DFT (r2SCAN) run on hafnium(IV) oxide [P21/c, monoclinic], tensile loading ∥ [101], lateral and shear stresses relaxed, baddeleyite structure, a < b < c, monoclinic angle β = 100° finished: shortest interatomic distance d(Hf–O) at the highest stress for pairs that were neighbours before straining = 2.01 Å, longest Hf-O distance at maximum stress among pairs that are neighbours in the undeformed lattice = 2.43 Å, smallest oxygen–oxygen separation at maximum stress between atoms that were neighbours at zero strain = 2.58 Å, largest separation of initially neighboring oxygen atoms at the highest stress reached = 2.60 Å
rev-vdW-DF2 run on the reaction Me-amd* + HI* → HMe-amd* + I* on Ru(0001), HMe-amd: N,N'-dimethylacetamidine, Me-amd: N,N'-dimethylacetamidinate finished: breaking I-H bond distance at the TS = 1.73 Å, forming N-H bond distance at the TS = 2.05 Å, modulus of the imaginary harmonic frequency of the transition structure on a rigid slab = 192 cm⁻¹, Q_ads^TS (Bader, net) = -0.56 e, E_ZPE(TS) − E_ZPE(IS) = -0.04 eV
harmonic transition-state theory on r²SCAN+rVV10//rev-vdW-DF2 run on loss of one H atom from adsorbed CH3CH2CH3 to the surface, forming CH3CH2CH2* and H*, on Si-terminated WSi2(112) in the tetragonal phase (remark: the same calculation in rev-vdW-DF2 missed its lab check on barriers) finished: log10 of the forward rate constant in s⁻¹ at 200 °C = -0.9, log10 of the forward rate constant in s⁻¹ at 300 °C = 1.2, log10 of the forward rate constant in s⁻¹ at 400 °C = 2.8, log₁₀(k_−1/s⁻¹), reverse step, per site with θ = 1 for each reacting adsorbate, T = 300 °C = -7.0, log10 of the reaction probability per incident gas molecule at 300 °C = -11.1
scalar-relativistic r²SCAN run on Ca–I pair (neutral atoms, isolated), lowest state identified, negative values mean the iodine end is negative finished: electric dipole moment at an internuclear distance of 0.25 Å = 1.37 D, electric dipole moment at an internuclear distance of 0.3 Å = 0.64 D, electric dipole moment at an internuclear distance of 0.35 Å = 1.16 D, electric dipole moment at an internuclear distance of 0.4 Å = 1.30 D, electric dipole moment at an internuclear distance of 0.45 Å = -4.86 D, electric dipole moment at an internuclear distance of 0.5 Å = -5.59 D
CCSD(T)//ωB97X-D3(BJ) run on electron-impact dissociative attachment of RuCl(CO) gas forming Ru(CO) and Cl⁻ (remark: not checked against measurements; a ground state's spin is unsure) finished: thermochemical threshold at 0 K = 0.11 eV
ωB97M-V/SMD//B3LYP-D4 run on the aqueous cleavage of the Si-O bond of SiF2-O in the ring SiF2O(SiH2O)4 (a cluster model of SiO2) by acid hydrolysis with H3O⁺, 3 further explicit waters, etchant at 1 mol/L, associative path (remark: this method missed its lab check; probably too high, as the hydronium must stay beside the bond) finished: gas-phase electronic component of the free-energy barrier at 25 °C = 19.6 kJ mol⁻¹, solvation part of ΔG_act (continuum model, T = 25 °C) = -7.6 kJ mol⁻¹, zero-point component ΔE_ZPE of the Gibbs activation energy at 25 °C = 3.1 kJ mol⁻¹, thermal correction to ΔH‡ at 25 °C (ZPE not included) = -5.0 kJ mol⁻¹, −TΔS contribution to ΔG‡ at 25 °C = 67.8 kJ mol⁻¹
scalar-relativistic PBE0 run on Cu–Sb pair (neutral atoms, isolated), lowest-energy electronic solution found, vs. two non-interacting atoms (remark: not checked against measurements) finished: interatomic potential at 0.3 Å = 9114.6 eV, interatomic potential at 0.35 Å = 6117.4 eV, interatomic potential at 0.4 Å = 4288.4 eV, interatomic potential at 0.45 Å = 3066.7 eV, interatomic potential at 0.5 Å = 2181.8 eV, interatomic potential at 0.6 Å = 1170.2 eV
DFT (r2SCAN) run on amorphous mixed oxide of indium, gallium and zinc in the atomic proportions 1:3:6, O atom (bonded to 2 Ga and 1 Zn; 3.07 Å from the defect) at an O vacancy (charge +2; the missing O was bonded to 1 Ga and 3 Zn; nearest metals Zn at 2.2 Å, Ga at 2.5 Å, Zn at 2.6 Å, Zn at 2.7 Å and Zn at 3.4 Å) (remark: such values missed their lab check; a learned potential made the glass) finished: ¹⁷O QCC (C_Q) = 5.37 MHz, electric-field-gradient (EFG) asymmetry η = 0.75
RPBE ΔSCF on r²SCAN+rVV10 geometries run on adsorbate-free W (110) facet, Cl atom (in Cl4Ta; bonded to Ta, and to W of the surface; one of 3 alike) of reacted TaCl5 (split into Cl4Ta (on W) and Cl (on W)), θ = 0.88 nm⁻² (remark: not checked against measurements; other products may be lower) finished: Cl 2p3/2 binding energy plus the adsorbate-free surface's work function, minus the mean 2p3/2 binding energy of the inequivalent Cl atoms bonded to Ta in gaseous TaCl5 = -2.18 eV
RPBE//rev-vdW-DF2 run on the reaction SiClF* → SiF* + Cl* on Ni-terminated δ-Ni2Si(100) (axes b < a < c) finished: intrinsic activation energy of the surface step, from the adsorbed reactant = 0.17 eV
harmonic transition-state theory on rev-vdW-DF2 run on Langmuir–Hinshelwood reaction HI(a) + O(a) → OH(a) + I(a) on the Si-terminated (011) face of IrSi (Miller indices for b < a < c) (remark: this method missed its lab check on barriers) finished: base-10 logarithm of the per-site forward rate constant in s⁻¹ at 200 °C and unit coverages = 11.8, base-10 logarithm of the per-site forward rate constant in s⁻¹ at 300 °C and unit coverages = 12.0, base-10 logarithm of the per-site forward rate constant in s⁻¹ at 400 °C and unit coverages = 12.1, log₁₀(k_−1/s⁻¹), reverse step, per site with θ = 1 for each reacting adsorbate, T = 300 °C = -8.0
r²SCAN + Boltzmann transport with a constant mean free path run on LuOsB2 [Pnma], r2SCAN structure, axes b < a < c (remark: this method missed its lab check; the bands' parts of the mean Hall coefficient nearly cancel, so unequal scattering could change even its sign) finished: apparent charge-carrier density from the modulus of the mean Hall constant at 295 K = 3.37 ×10²² cm⁻³, 295 K Hall mobility per nm of MFP = 0.592 cm² V⁻¹ s⁻¹
scalar-relativistic CCSD(T) run on C–Sn pair (neutral atoms, isolated), unrestricted formalism, lowest electronic state obtained (remark: unlike r2SCAN's) finished: N_α − N_β at R = 1.6 Å = 0.00
r²SCAN+rVV10 run on clean GaSb(110), reaction Be (adatom) + Ga (top layer) → Be (top layer) + Ga (adatom) (an adatom's exchange into the top layer), 1.58 nm² cell (remark: not checked against measurements) finished: energy of the products relative to the reactants = -0.54 eV
optB88-vdW on rev-vdW-DF2 geometries run on Ni(111) (clean surface), ordered monolayer of the thiol C2H6S (R-SH → RS* + ½ H2, R = ethyl), areal density 4.81 nm⁻², 1-molecule supercell (remark: not checked against measurements; noisy by about 0.05 eV) finished: φ (uncoated substrate) = 5.38 eV
G0W0@r²SCAN + r²SCAN+rVV10 relaxation energies run on aluminium antimonide, C(i) defect (remark: a lower state may be missing; spin-orbit coupling matters here, and is left out; a charge may not be stable; not converged with the cell's size; not checked against measurements) finished: double acceptor level (2−/−) above E_v = 1.27 eV